DFT results

Crystal; Symmetry; Functional; Result
barium calcium molybdenum oxide BaCaMo4O8; Amm2; PBEsol; electronic DOS in a window of about ±0.4 eV centered on the Fermi energy 0.311 states/eV per atom
Ag2CaSe4Si; I-42m; PBEsol; enthalpy of formation -0.65 eV/atom
Cs2RbNi3H9; R-3m; r2SCAN; enthalpy of formation -0.11 eV/atom
potassium barium antimonide KBaSb; F-43m; r2SCAN; enthalpy of formation -0.98 eV/atom